First-principles data

- wurtzite aluminium nitride (P63mc), H interstitial next to a N interstitial, charge +1, C1 symmetry, atom: the defect's H, with 1 N as neighbours: r2SCAN distance H···N (to the nearest acceptor that the N-H faces) 2.05 Å, distance N···N (to the nearest acceptor that the N-H faces) 2.95 Å, angle N-H···N (to the nearest acceptor that the N-H faces) 145 degrees